Calculated properties

r2SCAN run on diffusion of the pair of substitutional S and a vacancy on Si sites along the (211) twin boundary in C11b WSi2 (remark: not checked against measurements) finished: segregation energy of the defect from the WSi2 lattice interior (negative = trapped at the boundary) = -1.47 eV